Calculated properties

Task: estimate the DD-RSH-CAM result for the point defect Cr(In) in ordered In0.75Al0.25As (P-43m, No. 215) (alloy with ordered site occupancies) (remark: this method missed its lab check on levels).
Answer: zero phonon line (electron capture at charge 0) 0.88 eV

Q: What does r²SCAN with HSE06 band edges give for B on O's site in ZrO2 (Pca21) (on the 4a site with 4 Zr + 3 O neighbours at a mean 2.35 Å)?
A: The zero phonon line (hole capture at charge +1) is 3.68 eV, the relaxation energy (hole capture at charge +1) is 0.82 eV, the mean phonon energy (hole capture at charge +1) is 70 meV, the lower bound on the Huang Rhys factor (hole capture at charge +1) is 11.6, the classical barrier to nonradiative capture (hole capture at charge +1) is 2.52 eV and the emission width at 300 K (hole capture at charge +1) is 0.60 eV.